When RbKSbF₅ (Cmcm) is calculated with HSE06, the net magnetic moment is 0.00 μB/atom.